formula, symmetry, system, theory, remark, result
tetragonal As2 In3 P1, "I-4m2, tetragonal", "neutral In-on-P antisite defect (In_P), under -1.5% of biaxial strain in the (001) plane, 30-atom cell, from the pure elements", DFT (PBEsol), -, defect formation energy 2.16 eV
TiAgAl2, P4/mmm, -, EAM (force field), doubtful: it relaxed to a cell whose proportions differ from the given one's by over 8%, bulk modulus 74 GPa